With HSE06, we obtain for chalcopyrite ZnSiSb2 a calculated smallest direct band-gap energy Eg,dir of 1.30 eV. With r²SCAN+rVV10, we obtain for monoclinic Li8B2N4(CN2) in No. 12 a calculated smallest direct band-gap energy Eg,dir of 4.50 eV. Calculations on K2Cu2ZrTe4 in P42/nnm with HSE06 yield a calculated smallest direct band-gap energy Eg,dir of 2.49 eV. Calculations on orthorhombic BaC2O4F2 in No. 68 with HSE06 yield a calculated smallest direct band-gap energy Eg,dir of 7.59 eV. Calculations on hexagonal Rb2PaTaSe6 in No. 186 with HSE06 yield a calculated smallest direct band-gap energy Eg,dir of 0.38 eV and a calculated Eg^SOC of 0.35 eV. Calculations on triclinic CuIrF6 in No. 2 with r2SCAN yield a calculated smallest direct band-gap energy Eg,dir of 0.36 eV. Calculations on triclinic Lu2Bi2Hf3S12 in No. 1 with HSE06 yield a calculated smallest direct band-gap energy Eg,dir of 2.66 eV. With r²SCAN+D4, we obtain for triclinic TeClF5 in No. 2 a calculated smallest direct band-gap energy Eg,dir of 3.86 eV.